Simulation summary

CH3CH2CHCH2 adsorbed on Ir(100)
functional: r²SCAN+rVV10//rev-vdW-DF2
remark: the same calculation in rev-vdW-DF2 missed its lab check on binding energies
adsorption Gibbs free energy ΔG_ads(T, p) at T = 200 °C and p = 10 Pa, harmonic approximation: -0.76 eV
adsorption Gibbs free energy ΔG_ads(T, p) at T = 300 °C and p = 10 Pa, harmonic approximation: -0.48 eV
adsorption Gibbs free energy ΔG_ads(T, p) at T = 400 °C and p = 10 Pa, harmonic approximation: -0.21 eV

AlH(N(CH3)2)2 adsorbed on Al-terminated Ni2Al3(10-11)
functional: RPBE//rev-vdW-DF2
remark: the same calculation in rev-vdW-DF2 missed its lab check on binding energies
adsorption Gibbs free energy ΔG_ads(T, p) at T = 200 °C and p = 10 Pa, harmonic approximation: -0.26 eV
adsorption Gibbs free energy ΔG_ads(T, p) at T = 300 °C and p = 10 Pa, harmonic approximation: 0.06 eV
adsorption Gibbs free energy ΔG_ads(T, p) at T = 400 °C and p = 10 Pa, harmonic approximation: 0.38 eV

CH3OH* on Al-terminated D0₂₃ (tI16) ZrAl3(110)
functional: rev-vdW-DF2
remark: this method missed its lab check on binding energies
adsorption Gibbs free energy ΔG_ads(T, p) at T = 200 °C and p = 10 Pa, harmonic approximation: 0.39 eV
adsorption Gibbs free energy ΔG_ads(T, p) at T = 300 °C and p = 10 Pa, harmonic approximation: 0.63 eV
adsorption Gibbs free energy ΔG_ads(T, p) at T = 400 °C and p = 10 Pa, harmonic approximation: 0.86 eV

cyclo[CH(SiH3)CHCHCHCH] on the Ni/Si-terminated NiSi (010) facet (axis convention b < a < c)
functional: RPBE//rev-vdW-DF2
remark: the same calculation in rev-vdW-DF2 missed its lab check on binding energies
adsorption Gibbs free energy ΔG_ads(T, p) at T = 200 °C and p = 10 Pa, harmonic approximation: 0.51 eV
adsorption Gibbs free energy ΔG_ads(T, p) at T = 300 °C and p = 10 Pa, harmonic approximation: 0.83 eV
adsorption Gibbs free energy ΔG_ads(T, p) at T = 400 °C and p = 10 Pa, harmonic approximation: 1.16 eV

Al(C2H5)2Cl adsorbed on Al-terminated RuAl(100)
functional: optB88-vdW//rev-vdW-DF2
remark: the same calculation in rev-vdW-DF2 missed its lab check on binding energies
adsorption Gibbs free energy ΔG_ads(T, p) at T = 300 °C and p = 10 Pa, harmonic approximation: -0.25 eV
adsorption Gibbs free energy ΔG_ads(T, p) at T = 400 °C and p = 10 Pa, harmonic approximation: 0.04 eV

SiF3I adsorbed on Si-terminated ZrSi2(021) (axes c < a < b)
functional: optB88-vdW//rev-vdW-DF2
remark: the same calculation in rev-vdW-DF2 missed its lab check on binding energies
adsorption Gibbs free energy ΔG_ads(T, p) at T = 200 °C and p = 10 Pa, harmonic approximation: 0.75 eV
adsorption Gibbs free energy ΔG_ads(T, p) at T = 300 °C and p = 10 Pa, harmonic approximation: 0.98 eV
adsorption Gibbs free energy ΔG_ads(T, p) at T = 400 °C and p = 10 Pa, harmonic approximation: 1.22 eV

Ir(C2H4)2Cp adsorbed on Si-terminated IrSi(011) (axes b < a < c)
functional: optB88-vdW//rev-vdW-DF2
remark: the same calculation in rev-vdW-DF2 missed its lab check on binding energies
adsorption Gibbs free energy ΔG_ads(T, p) at T = 200 °C and p = 10 Pa, harmonic approximation: -0.12 eV
adsorption Gibbs free energy ΔG_ads(T, p) at T = 300 °C and p = 10 Pa, harmonic approximation: 0.21 eV
adsorption Gibbs free energy ΔG_ads(T, p) at T = 400 °C and p = 10 Pa, harmonic approximation: 0.53 eV

AlH2(Me-amd) on Co(0001), Me-amd: N,N'-dimethylacetamidinate
functional: optB88-vdW//rev-vdW-DF2
remark: the same calculation in rev-vdW-DF2 missed its lab check on binding energies
adsorption Gibbs free energy ΔG_ads(T, p) at T = 200 °C and p = 10 Pa, harmonic approximation: -0.75 eV
adsorption Gibbs free energy ΔG_ads(T, p) at T = 300 °C and p = 10 Pa, harmonic approximation: -0.43 eV
adsorption Gibbs free energy ΔG_ads(T, p) at T = 400 °C and p = 10 Pa, harmonic approximation: -0.12 eV

adsorbed CH3CHNCH3 on θ-CuAl2(101) with mixed Al/Cu termination
functional: optB88-vdW//rev-vdW-DF2
remark: the same calculation in rev-vdW-DF2 missed its lab check on binding energies
adsorption Gibbs free energy ΔG_ads(T, p) at T = 200 °C and p = 10 Pa, harmonic approximation: -0.03 eV
adsorption Gibbs free energy ΔG_ads(T, p) at T = 300 °C and p = 10 Pa, harmonic approximation: 0.26 eV
adsorption Gibbs free energy ΔG_ads(T, p) at T = 400 °C and p = 10 Pa, harmonic approximation: 0.54 eV

HF(ads) on CoSi2(110) with Co/Si termination
functional: optB88-vdW//rev-vdW-DF2
remark: the same calculation in rev-vdW-DF2 missed its lab check on binding energies
adsorption Gibbs free energy ΔG_ads(T, p) at T = 200 °C and p = 10 Pa, harmonic approximation: 0.69 eV
adsorption Gibbs free energy ΔG_ads(T, p) at T = 300 °C and p = 10 Pa, harmonic approximation: 0.87 eV
adsorption Gibbs free energy ΔG_ads(T, p) at T = 400 °C and p = 10 Pa, harmonic approximation: 1.05 eV

Al(CH3)ClI on Al/Cu-terminated η2-CuAl(001) (axis setting b < c < a)
functional: rev-vdW-DF2
remark: this method missed its lab check on binding energies
adsorption Gibbs free energy ΔG_ads(T, p) at T = 200 °C and p = 10 Pa, harmonic approximation: -0.76 eV
adsorption Gibbs free energy ΔG_ads(T, p) at T = 300 °C and p = 10 Pa, harmonic approximation: -0.48 eV
adsorption Gibbs free energy ΔG_ads(T, p) at T = 400 °C and p = 10 Pa, harmonic approximation: -0.21 eV

cyclo[C(CH3)(SiCl3)CHCHCHCH] adsorbed on Si-terminated HfSi(210) (axes b < c < a)
functional: r²SCAN+rVV10//rev-vdW-DF2
remark: the same calculation in rev-vdW-DF2 missed its lab check on binding energies
adsorption Gibbs free energy ΔG_ads(T, p) at T = 200 °C and p = 10 Pa, harmonic approximation: 0.17 eV
adsorption Gibbs free energy ΔG_ads(T, p) at T = 300 °C and p = 10 Pa, harmonic approximation: 0.48 eV
adsorption Gibbs free energy ΔG_ads(T, p) at T = 400 °C and p = 10 Pa, harmonic approximation: 0.78 eV

AlH2(N(CH3)2) adsorbed at the Al-terminated (100) face of NiAl
functional: RPBE//rev-vdW-DF2
remark: the same calculation in rev-vdW-DF2 missed its lab check on binding energies
adsorption Gibbs free energy ΔG_ads(T, p) at T = 200 °C and p = 10 Pa, harmonic approximation: -0.57 eV
adsorption Gibbs free energy ΔG_ads(T, p) at T = 300 °C and p = 10 Pa, harmonic approximation: -0.28 eV
adsorption Gibbs free energy ΔG_ads(T, p) at T = 400 °C and p = 10 Pa, harmonic approximation: 0.02 eV

SiCl2I2 adsorbed on Si-terminated Mo5Si3(110)
functional: optB88-vdW//rev-vdW-DF2
remark: the same calculation in rev-vdW-DF2 missed its lab check on binding energies
adsorption Gibbs free energy ΔG_ads(T, p) at T = 200 °C and p = 10 Pa, harmonic approximation: 0.48 eV
adsorption Gibbs free energy ΔG_ads(T, p) at T = 300 °C and p = 10 Pa, harmonic approximation: 0.74 eV
adsorption Gibbs free energy ΔG_ads(T, p) at T = 400 °C and p = 10 Pa, harmonic approximation: 1.00 eV